{"formula": "potassium ad-atom on a single freestanding sheet of 2H-phase WSe2", "xc": "hybrid DFT (HSE06)", "remark": "such sites, shapes and spins missed their lab check", "height of the K atom above the sheet's outer atomic plane (charge -1) [Å]": 2.53, "Bader charge of the K atom (charge -1) [e]": 0.85}